Calculated properties

## TiRhCu4 [F-43m], Hf substituting for Ti, 1 in 4
N12 results
mean density of states in a window of roughly ±0.4 eV centred on E_F: 0.640 states/eV per atom